Computed values

Calculations on an O atom (of a hydroxyl; neighbours Ga at 1.87 Å (which has 4 O), Ga at 1.94 Å (5 O); H at 0.990 Å; 0.99 Å from the defect) at interstitial H (charge +1; as a hydroxyl; nearest metals Zn at 2.3 Å, Ga at 2.4 Å, Zn at 2.5 Å, Ga at 2.6 Å and Zn at 3.1 Å) in amorphous phase of In-Ga-Zn-O with 1:1:4 cation stoichiometry with LAK with a full core hole on r2SCAN geometries (remark: such values missed their lab check; a learned potential made the glass; includes a lasting rearrangement of the glass) yield a ΔE$_{onset}$ (O K-edge XAS, relative to the same atom without the defect) of 1.77 eV and a ΔE$_{centroid}$ (O K-edge XAS, relative to the same atom without the defect) of 0.92 eV.

Calculations on an O atom (neighbours Zn at 2.06 Å (which has 3 O), In at 2.12 Å (5 O), In at 2.17 Å (5 O), In at 2.33 Å (6 O); 2.72 Å from the defect) at an O vacancy (charge 0; the missing O was bonded to 1 In and 3 Zn; nearest metals Zn at 1.6 Å, Zn at 1.8 Å, Zn at 1.8 Å, In at 2.6 Å and Zn at 3.1 Å) in amorphous oxide of In and Zn in the atomic ratio 1:3 with r2SCAN with a full core hole (remark: such values missed their lab check; a learned potential made the glass) yield a ΔE$_{onset}$ (O K-edge XAS, relative to the same atom without the defect) of -0.39 eV and a ΔE$_{centroid}$ (O K-edge XAS, relative to the same atom without the defect) of 0.02 eV.

Calculations on the O atom (of those within 4 Å) whose 1s level changes most at an O vacancy (charge 0) in amorphous oxide of In and Ga in the atomic ratio 1:2 with r2SCAN with half a core hole (remark: such values missed their lab check; a learned potential made the glass; some sites may ionize in a larger cell; some sites include a lasting rearrangement of the glass) yield an edge-onset shift ΔE in the O K-edge absorption spectrum versus the same atom in the defect-free host, highest of 33 sites of 0.63 eV, a 1σ dispersion of the change in onset position of the oxygen K absorption edge over 33 sites of 0.36 eV, a shift of the O K-edge absorption onset relative to the same atom without the defect, mean over the 4 sites bonded to 3 Ga of -0.42 eV, an O K-edge onset shift relative to the same atom without the defect, averaged over the 9 sites bonded to 2 In and 1 Ga of -0.37 eV, an O K-edge onset shift relative to the same atom without the defect, averaged over the 3 sites bonded to 2 In and 2 Ga of -0.04 eV and an O K-edge onset shift relative to the same atom without the defect, averaged over the 14 sites bonded to 1 In and 2 Ga of -0.28 eV.

With r2SCAN with half a core hole, we obtain for an O atom (neighbours Ga at 1.94 Å (which has 4 O), Zn at 2.06 Å (4 O), In at 2.20 Å (5 O), In at 2.40 Å (5 O); 2.63 Å from the defect) at an O vacancy (charge +2; the missing O was bonded to 3 In; nearest metals In at 2.2 Å, In at 2.5 Å, In at 3.1 Å, Ga at 3.5 Å and In at 3.5 Å) in amorphous phase of In-Ga-Zn-O with 3:1:1 cation stoichiometry (remark: such values missed their lab check; a learned potential made the glass) a ΔE$_{onset}$ (O K-edge XAS, relative to the same atom without the defect) of -0.51 eV and a ΔE$_{centroid}$ (O K-edge XAS, relative to the same atom without the defect) of -0.26 eV.